Calculated properties

According to ωB97X-D3(BJ), the gas-phase ligand exchange WH2Cp2 + Al(CH3)3 → WH(CH3)Cp2 + AlH(CH3)2 has an entropy of activation at 298 K and 1 bar (singlet pathway, from separated reactants) of -192.5 J/(mol K) and a vibrational zero-point component of Δ‡H on the singlet PES referenced to the separated reactants of 5.4 kJ mol⁻¹.
According to ωB97X-D3(BJ), the protolytic ligand substitution of RhCl(CO)2(g) with (CH3)2NNH2(g) that produces Rh(CH3N(CH3)NH)(CO)2(g) and releases HCl(g) has an entropy of activation at 298 K and 1 bar (singlet pathway, from separated reactants) of -201.4 J/(mol K) and a vibrational zero-point component of Δ‡H on the singlet PES referenced to the separated reactants of 2.8 kJ mol⁻¹.
At the ωB97X-D3(BJ) level, the gas-phase abstraction Ru(cymene)(tmm) + H → Ru(cyclo[C(CH(CH2)(CH3))CHCHC(CH3)CHCH])(tmm) + H2 (cymene: p-cymene, tmm: trimethylenemethane) shows an activation entropy at 298 K and 1 bar relative to the separated reactants on the doublet surface of -96.4 J/(mol K) and a ZPE correction to the doublet barrier height measured from the isolated reactants of -6.6 kJ mol⁻¹.
At the ωB97X-D3(BJ) level, the gas-phase reaction MoH2Cp2 + Si(O)(OSiH3)2 → MoH(OSiH(OSiH3)2)Cp2 (second reactant: a molecular model of a silanone, which is an Si=O; surface modeled: silica) shows an entropy of activation at 298 K and 1 bar (singlet pathway, from separated reactants) of -192.9 J/(mol K) and a vibrational zero-point component of Δ‡H on the singlet PES referenced to the separated reactants of 4.9 kJ mol⁻¹.
At the ωB97X-D3(BJ) level, the gas-phase oxidative addition Pt(acac)2 + HCl → PtH(acac)2Cl (acac: acetylacetonate) shows an entropy of activation at 298 K and 1 bar (singlet pathway, from separated reactants) of -131.0 J/(mol K) and a vibrational zero-point component of Δ‡H on the singlet PES referenced to the separated reactants of 4.3 kJ mol⁻¹.
According to ωB97X-D3(BJ), gas-phase ligand exchange between MoO2I2 and SiH2Cl2 to form MoO2ClI and SiH2ClI has an entropy of activation at 298 K and 1 bar (singlet pathway, from separated reactants) of -175.8 J/(mol K) and a vibrational zero-point component of Δ‡H on the singlet PES referenced to the separated reactants of 2.3 kJ mol⁻¹.
According to ωB97X-D3(BJ), the gas-phase oxidative addition Ru(CH3)Cp(CO) + SiH2Cl2 → Ru(SiH2Cl)(CH3)CpCl(CO) has an entropy of activation at 298 K and 1 bar (singlet pathway, from separated reactants) of -202.2 J/(mol K) and a vibrational zero-point component of Δ‡H on the singlet PES referenced to the separated reactants of 9.6 kJ mol⁻¹.
At the ωB97X-D3(BJ) level, the gas-phase reaction Si(CH3)3(N(CH3)2) + C6H5OH → Si(CH3)3(OC6H5) + HN(CH3)2 (second reactant: a molecular model of a phenolic hydroxyl; surface modeled: an oxidised carbon mask, or a resist) shows an entropy of activation at 298 K and 1 bar (singlet pathway, from separated reactants) of -200.3 J/(mol K) and a vibrational zero-point component of Δ‡H on the singlet PES referenced to the separated reactants of 8.7 kJ mol⁻¹.
According to ωB97X-D3(BJ), the gas-phase protolysis TiI4 + HCl → TiClI3 + HI has an entropy of activation at 298 K and 1 bar (singlet pathway, from separated reactants) of -117.8 J/(mol K) and a vibrational zero-point component of Δ‡H on the singlet PES referenced to the separated reactants of -5.5 kJ mol⁻¹.
According to ωB97X-D3(BJ), the reaction Al(CH3)2Cl(g) + SiH3N(CH3)2(g) → Al(N(CH3)2)(CH3)Cl(g) + SiH3CH3(g) (ligand exchange) has an entropy of activation at 298 K and 1 bar (singlet pathway, from separated reactants) of -219.4 J/(mol K) and a vibrational zero-point component of Δ‡H on the singlet PES referenced to the separated reactants of 12.6 kJ mol⁻¹.
At the ωB97X-D3(BJ) level, the gas-phase reaction SiCl3(CH2CH2CH3) + Si(OH)3(Si(OH)3) → Si(OH)3(SiCl2(CH2CH2CH3)) + SiCl(OH)3 (second reactant: a molecular model of an oxygen vacancy, which is an Si-Si bond; surface modeled: silica) (remark: another of the model's groups binds in the highest saddle, which may lie too low) shows an entropy of activation at 298 K and 1 bar (singlet pathway, from separated reactants) of -234.7 J/(mol K) and a vibrational zero-point component of Δ‡H on the singlet PES referenced to the separated reactants of 10.9 kJ mol⁻¹.
At the ωB97X-D3(BJ) level, the gas-phase reaction HfI4 + SiF(OSiH3)3 → HfFI3 + SiI(OSiH3)3 (second reactant: a molecular model of a fluoride; surface modeled: silica) (remark: another of the model's groups binds in the highest saddle, which may lie too low) shows an entropy of activation at 298 K and 1 bar (singlet pathway, from separated reactants) of -214.0 J/(mol K) and a vibrational zero-point component of Δ‡H on the singlet PES referenced to the separated reactants of 3.0 kJ mol⁻¹.
According to ωB97X-D3(BJ), the gas-phase silylation MoH2Cp2 + SiH2Cl2 → MoH(SiHCl2)Cp2 + H2 has an entropy of activation at 298 K and 1 bar (singlet pathway, from separated reactants) of -156.9 J/(mol K) and a vibrational zero-point component of Δ‡H on the singlet PES referenced to the separated reactants of -7.7 kJ mol⁻¹.
According to ωB97X-D3(BJ), the homogeneous gas-phase silylation step MoO2Br2 + SiH2Cl2 → MoO2(SiHCl2)Br + HBr has an entropy of activation at 298 K and 1 bar (singlet pathway, from separated reactants) of -157.4 J/(mol K) and a vibrational zero-point component of Δ‡H on the singlet PES referenced to the separated reactants of -6.8 kJ mol⁻¹.
According to ωB97X-D3(BJ), the homogeneous gas reaction WO2Cl2 + N2H4 → WO(NH2NH)(OH)Cl2 (addition route) has an entropy of activation at 298 K and 1 bar (singlet pathway, from separated reactants) of -180.4 J/(mol K) and a vibrational zero-point component of Δ‡H on the singlet PES referenced to the separated reactants of -4.0 kJ mol⁻¹.
At the ωB97X-D3(BJ) level, the gas-phase silylation B(CH3)3 + SiH4 → CH3B(CH3)SiH3 + CH4 shows an entropy of activation at 298 K and 1 bar (singlet pathway, from separated reactants) of -153.3 J/(mol K) and a vibrational zero-point component of Δ‡H on the singlet PES referenced to the separated reactants of 13.0 kJ mol⁻¹.